Computed values

scheelite-type HfO$_4$Si, under biaxial strain of +2.4% in the (110) plane by PBEsol -> energy difference ΔE with respect to the unstrained lattice 14.48 meV per atom, ⟨σ$_∥$⟩ (tension positive) 9.710 GPa
Pb$_4$SSe$_2$Te (R3m) by optB88-vdW (remark: doubtful) -> harmonic mean of the directional hole effective masses 0.123 m0
AgAsLi$_2$S$_4$ (I$\bar{4}$2m), under biaxial strain of +4.5% in the (100) plane by PBEsol -> volume per atom 20.9 Å³ per atom
zirconium niobium rhenium sulfide (ZrNb2ReS8) (P3m1), -0.8% (0001) biaxial strain by HSE06+D3(BJ) (remark: doubtful) -> volume per atom 18.3 Å³ per atom
AuCl$_2$INaRb$_3$ (Pm), shear strain of +1.5% between the [100] and [010] directions by PBEsol (remark: without LO-TO splitting) -> highest phonon wavenumber at q = 0 (without LO–TO splitting) 149 cm-1
V5Cr3 (R32) by r2SCAN -> ρ 6.718 g/cc, average nearest-neighbor distance ⟨d$_{NN}$⟩ 2.384 Å, cell length a 6.648 Å, cell length c 7.957 Å, mean separation ⟨d⟩ between chromium and its 12 closest neighbors 2.668 Å, mean separation ⟨d⟩ between vanadium and its 12 closest neighbors 2.650 Å
MgAu2Se4 (I41/a) by r2SCAN -> volume per atom 22.3 Å³ per atom
Cd$_3$HgS$_2$Se$_2$ (P3m1) by PBEsol+D3 -> formation energy from the elements -0.53 eV atom⁻¹
KLiMgTe2 (I-4m2) by PET-MAD-S 1.6+D3(BJ) (machine-learned potential) -> formation energy from the elements -1.24 eV atom⁻¹
Te$_2$V$_3$ (I4/mmm) by HSE06 -> density of states N(E) averaged over approximately E$_F$ ± 0.2 eV 0.565 states/eV per atom
BeMg$_3$Se$_2$Te$_2$ (R3m) by PET-OMat-S+D3(BJ) (machine-learned potential) -> volume per atom 26.5 Å³ per atom
NbCo3Al2 (P4/mmm) by HSE06 -> C$_{33}$ 367.5 GPa, C$_{44}$ 141.8 GPa, ν$_H$ 0.253, v$_L$ (polycrystal) 7.142 km s⁻¹, aggregate shear-wave velocity V$_S$ 4.105 km s⁻¹, elastic-constant Debye temperature T$_D$ 593.7 K
HfMoZn$_4$ (F$\bar{4}$3m) by AM05 -> density of states N(E) averaged over approximately E$_F$ ± 0.2 eV 0.489 states/eV per atom
AuNaSe$_2$Sn (P2/c) by MACE-MPA-0 (machine-learned potential) (remark: without LO-TO splitting) -> highest phonon wavenumber at q = 0 (without LO–TO splitting) 223 cm-1
CuGeTi$_2$ (P4/mmm) by PBEsol -> bulk modulus B$_0$ 144 GPa
TlAsF6 (R-3), +3% biaxial strain in the (11-20) plane, other dimensions held by PBEsol -> energy difference ΔE with respect to the unstrained lattice 2.843 meV per atom, ⟨σ$_∥$⟩ (tension positive) 0.872 GPa
Co$_2$Ge$_2$Lu (I4/mmm), +3% uniaxial strain parallel to [001] by r2SCAN -> density of states N(E) averaged over approximately E$_F$ ± 0.2 eV 0.391 states/eV per atom, energy difference ΔE with respect to the unstrained lattice 7.053 meV per atom, uniaxial tensile stress (negative in compression) 5.177 GPa
Al$_6$CdW$_3$Zn$_2$ (Fmmm) by PBEsol (remark: doubtful: it relaxed to a cell whose proportions differ from the given one's by over 8%) -> v$_L$ (polycrystal) 5.808 km s⁻¹, aggregate shear-wave velocity V$_S$ 3.438 km s⁻¹, elastic-constant Debye temperature T$_D$ 459.4 K
AcKPbSe$_4$Sn (I$\bar{4}$m2) by HSE06 (remark: doubtful: the cell and its end members may not have kept one structure) -> mixing enthalpy with respect to I4/mmm KAcPb$_2$Se$_4$ and I4/mmm KAcSn$_2$Se$_4$ 0.404 meV per atom
Cd$_3$HgSeTe$_5$Zn$_2$ (Cm) by HSE06 -> volume per atom 32.0 Å³ per atom
C$_2$InNb$_4$O (P$\bar{6}$m2) by PBEsol -> C$_{33}$ 322.2 GPa, C$_{44}$ 76.12 GPa, ν$_H$ 0.302, v$_L$ (polycrystal) 6.261 km s⁻¹, aggregate shear-wave velocity V$_S$ 3.333 km s⁻¹, elastic-constant Debye temperature T$_D$ 466.7 K
Br$_6$TlV (C2/m) by r²SCAN+rVV10 (remark: doubtful: it includes the strain energy of another functional's geometry) -> formation energy from the elements -0.99 eV atom⁻¹
InScTe$_2$ (P6$_3$/mmc) by r2SCAN -> lowest ω$_{opt}$(Γ) (< 0 if imaginary) 33.91 cm-1
CdPb$_3$Rh$_2$ (Fmmm) by HSE06 (remark: without LO-TO splitting) -> highest phonon wavenumber at q = 0 (without LO–TO splitting) 172 cm-1